Calculated properties

aqueous [PtCl4(H2O)2], octahedral, singlet | B3LYP-D4/C-PCM with 12 explicit outer waters | mean bond length from Pt to Cl 2.338 Å | mean bond length from Pt to water 2.079 Å | number of hydrogen bonds donated to the outer waters 4 | number of hydrogen bonds accepted from the outer waters 3
[PtCl₆]2- in aqueous media, octahedral coordination, spin singlet | B3LYP-D4/C-PCM with 12 explicit outer waters | mean bond length from Pt to Cl 2.367 Å | number of hydrogen bonds donated to the outer waters 0.00 | number of hydrogen bonds accepted from the outer waters 6